Within RPBE//rev-vdW-DF2, the reaction MoH2(EtCp)2* → MoH(EtCp)2* + H* on Mo(110) precovered with 1.7 (EtCp) per nm² (1.75 nm² cell) is found to have an E_TS − E(gas-phase reactant) of -0.32 eV and a transition-state destabilisation relative to the clean surface, both energies referenced to the gas (positive = less stable) of 1.64 eV.

Within rev-vdW-DF2, the reaction Ru(EtCp)2* → Ru(EtCp)* + (EtCp)* on Ru(10-15) precovered with 5.9 NH per nm² (1.69 nm² cell) (remark: this method missed its lab check on clean surfaces' barriers; the barrier may be too high, as the path starts above the reactants' lowest state; the layer rearranges into a higher form than its reference, and a lower one may exist; the search may have missed a lower arrangement of the layer) is found to have an E_TS − E(gas-phase reactant) of -0.74 eV and a transition-state destabilisation relative to the clean surface, both energies referenced to the gas (positive = less stable) of 2.28 eV.

the surface reaction CH3CH(CH3)OH(ads) → CH3CH(CH3)O(ads) + H(ads) on Rh(111) precovered with 1.9 ethylcyclopentadienyl groups per nm² (1.57 nm² cell) was studied in optB88-vdW//rev-vdW-DF2 (remark: the same calculation in rev-vdW-DF2 missed its lab check on clean surfaces' barriers; any barrier to entering the layer is left out), where its E_TS − E(gas-phase reactant) equals -0.16 eV.